spinel Lu2MgSe4 | r²SCAN+rVV10 and r²SCAN | frequency ω of the strongest infrared-active mode 134 1/cm | integrated molar absorption coefficient of the strongest IR band 944 km/mol | total IR intensity 1948 km/mol | highest polar longitudinal optical phonon frequency 295 1/cm
Co3Fe (P4/mmm) | DFT-r2SCAN | 1D u_rms(Fe) at 0 K 0.037 Å | 1D u_rms(Co) at 0 K 0.038 Å
CaMg5Bi4 (P-3m1) | r²SCAN+rVV10 | 1D u_rms(Ca) at 0 K 0.058 Å | 1D u_rms(Mg) at 0 K 0.066 Å | 1D u_rms(Bi) at 0 K 0.038 Å
Hg2O(NO3) (P21/c) | r²SCAN+rVV10 and r²SCAN | average energy of the polar longitudinal-optic modes 26 meV